RPBE ΔSCF on r²SCAN+rVV10 geometries predicts that a surface Rh atom (bonded to 9 Rh, and to Cl of the adsorbate; level with the adsorbate-free surface's top heavy atom; one of 3 alike) beside intact adsorbed SiCl4 on bare Rh(111) surface (coverage 1.01 × 10¹⁴ cm⁻²) (remark: its lab check passed, but had no case like this; at best metastable, as a reacted form is lower) has a Rh 3d5/2 core-level binding energy (CLBE, Fermi-level reference, aligned to one measured peak) of 306.77 eV and a Rh 3d5/2 chemical shift referenced to the substrate's own Rh 3d5/2 line of -0.45 eV.